* SiGe9 (R3m): GGA-PBEsol (remark: without LO-TO splitting) highest phonon wavenumber at q = 0 (without LO–TO splitting) 387 cm-1
* MgZn2O3 (P3m1), (0001) in-plane biaxial strain of +2%: GGA-PBEsol atomic volume 12.1 Å³/atom